DFT results

[r2SCAN] ScRh8 in I4/mmm, No. 139: width of hyperbolic range = 0.00 eV, mean interband ε2 from 800 to 2500 nm = 89
[r2SCAN] LiCu2Se2 in P-3m1, No. 164: width of hyperbolic range = 0.40 eV, mean interband ε2 from 800 to 2500 nm = 11
[r2SCAN+rVV10] BaZnAs2 in I4/mmm, No. 139: width of hyperbolic range = 1.40 eV, mean interband ε2 from 800 to 2500 nm = 5.2
[r2SCAN] ScNi2Zn3 in P6/mmm: width of hyperbolic range = 0.00 eV, mean interband ε2 from 800 to 2500 nm = 23
[r2SCAN] Sr2Au3In4Ga in P-4m2, No. 115: width of hyperbolic range = 0.00 eV, mean interband ε2 from 800 to 2500 nm = 32
[r2SCAN] Sc5NiPd4 in P4/mmm, No. 123: width of hyperbolic range = 0.00 eV, mean interband ε2 from 800 to 2500 nm = 11
[r2SCAN] Rh5Sn3 in Pbam, No. 55: width of hyperbolic range = 0.00 eV, mean interband ε2 from 800 to 2500 nm = 44
[r2SCAN+rVV10] Ge4SbTe5 in Immm, No. 71: width of hyperbolic range = 0.00 eV, mean interband ε2 from 800 to 2500 nm = 84
[r2SCAN] ScRu2Al in P4/mmm, No. 123: width of hyperbolic range = 0.00 eV, mean interband ε2 from 800 to 2500 nm = 22
[r2SCAN] Co2RuZnN in P4/mmm, No. 123: width of hyperbolic range = 0.00 eV, mean interband ε2 from 800 to 2500 nm = 42
[r2SCAN] Li2MgPd2ZnGa2 in P-4m2, No. 115: width of hyperbolic range = 0.00 eV, mean interband ε2 from 800 to 2500 nm = 17
[r2SCAN] Ti4NbPt5 in P4/mmm, No. 123: width of hyperbolic range = 0.00 eV, mean interband ε2 from 800 to 2500 nm = 30
[r2SCAN] Mg3Au3Zn2 in Immm: width of hyperbolic range = 0.00 eV, mean interband ε2 from 800 to 2500 nm = 43
[r2SCAN] Sr2Pd4CuSi3 in P-4m2, No. 115: width of hyperbolic range = 0.00 eV, mean interband ε2 from 800 to 2500 nm = 33
[r2SCAN] Pt5In in Cmmm, No. 65: width of hyperbolic range = 0.00 eV, mean interband ε2 from 800 to 2500 nm = 56
[r2SCAN] CuAuZn3 in Cmcm: width of hyperbolic range = 0.00 eV, mean interband ε2 from 800 to 2500 nm = 34
[r2SCAN] Ca3Rh in Pnma, No. 62: width of hyperbolic range = 0.00 eV, mean interband ε2 from 800 to 2500 nm = 32
[r2SCAN] Sn2SbO6 in P42/mnm, No. 136: width of hyperbolic range = 0.00 eV, mean interband ε2 from 800 to 2500 nm = 1.5
[r2SCAN] YNiRhGe2 in P4/nmm, No. 129: width of hyperbolic range = 0.00 eV, mean interband ε2 from 800 to 2500 nm = 37
[r2SCAN] TaZn2 in P63/mmc, No. 194: width of hyperbolic range = 0.00 eV, mean interband ε2 from 800 to 2500 nm = 44
[r2SCAN] Sc4AsSeS2 in P2/m, No. 10: width of hyperbolic range = 0.00 eV, mean interband ε2 from 800 to 2500 nm = 17
[r2SCAN] Y2HfPt4Ga3 in P-4m2, No. 115: width of hyperbolic range = 0.00 eV, mean interband ε2 from 800 to 2500 nm = 35
[r2SCAN] Y2In3Ga3 in Pmmm, No. 47: width of hyperbolic range = 0.00 eV, mean interband ε2 from 800 to 2500 nm = 36
[r2SCAN] AcAg2 in P6/mmm: width of hyperbolic range = 0.00 eV, mean interband ε2 from 800 to 2500 nm = 39
[r2SCAN] Sr3Pt4As4 in Immm: width of hyperbolic range = 0.00 eV, mean interband ε2 from 800 to 2500 nm = 25
[r2SCAN] PdPtZn4 in C2/m: width of hyperbolic range = 0.00 eV, mean interband ε2 from 800 to 2500 nm = 19
[r2SCAN+rVV10] Y8SbAs3Te4 in R-3m, No. 166: width of hyperbolic range = 0.10 eV, mean interband ε2 from 800 to 2500 nm = 5.3
[r2SCAN] CaPd2Bi in Pmmn: width of hyperbolic range = 0.00 eV, mean interband ε2 from 800 to 2500 nm = 18
[r2SCAN] Mg2Cu3In3 in P63/mcm: width of hyperbolic range = 0.00 eV, mean interband ε2 from 800 to 2500 nm = 50
[r2SCAN] Ba2PdCu3Ge4 in P-4m2: width of hyperbolic range = 0.00 eV, mean interband ε2 from 800 to 2500 nm = 31
[r2SCAN] Zr2Fe3Co in R-3m: width of hyperbolic range = 0.00 eV, mean interband ε2 from 800 to 2500 nm = 37
[r2SCAN] LaRhCu4 in Cmmm, No. 65: width of hyperbolic range = 0.00 eV, mean interband ε2 from 800 to 2500 nm = 37